Simulation summary

Calculations on ordered Mg0.75Hg0.25S [P-43m] with LC-ωPBE yield an average volume per atom of 23 Å³ per atom.